{"formula": "cubic NbFe5", "sg": "F-43m", "xc": "r2SCAN", "density of electronic states at εF [per eV per atom]": 0.60}
{"formula": "monoclinic Zn3V2Si4O14", "sg": "C2/c", "xc": "r2SCAN+U shifted to the HSE06 gap", "direct absorption onset at α = 1 μm⁻¹ [eV]": 3.26, "calculated offset of the absorption onset above the band gap [eV]": 0.24, "direct absorption onset at α = 10 μm⁻¹ [eV]": 3.29, "589 nm absorption coefficient due to k-conserving transitions [per μm]": 0.00, "ideal solar cell efficiency η (thickness L = 0.5 μm, direct absorption) [%]": 2.4}